We ran rev-vdW-DF2 on solid Cd(C6H16N2)(hfac)2 (C6H16N2 has SMILES CCN(CC)CCN) (molecular crystal, space group Pbca, 8 formula units per primitive cell, an ordered model of a disordered crystal) and found that its mean Cd-O bond length is 2.330 Å, its mean Cd-N bond length is 2.356 Å, its shortest intermolecular O-H contact is 2.11 Å, its shortest intermolecular F-H contact is 2.20 Å, its shortest intermolecular F-C contact is 3.00 Å and its shortest intermolecular Cd-N contact is 4.24 Å.